aqueous [Ru(NH3)6]²⁺ ion, octahedral, S = 0 | B3LYP-D4/C-PCM with 12 explicit outer waters | average Ru–NH3 bond length: 2.153 Å | number of hydrogen bonds donated to outer-sphere water molecules: 6 | hydrogen-bond number N_HB (donor: outer waters, acceptor: solute): 0.00